{"compound": "LaTaN2O", "space_group": "Fmmm", "method": "PET-MAD-S 1.6 (machine-learned potential)", "volume [Å³/atom]": 13}
{"compound": "orthorhombic antimony triselenide", "system": "-2.25% biaxial strain in the (100) plane", "method": "r2SCAN+D4", "remark": "doubtful: the k-points may have missed a band edge, or a crossing of bands", "calculated band gap [eV]": 1.0, "experiment": "unstrained Sb2Se3 (orthorhombic, Pnma): band gap 1.2 eV (0 K, approximate)"}
{"compound": "SrSnO2", "space_group": "P2_1/m", "method": "DFT (LDA)", "mean electron effective mass [m_e]": 0.92}
{"compound": "BaCaTi2O6", "space_group": "I-42m", "system": "+3.6% biaxial strain in the (100) plane", "method": "DFT-PBEsol", "remark": "doubtful", "energy relative to the unstrained cell [meV/atom]": 32.95}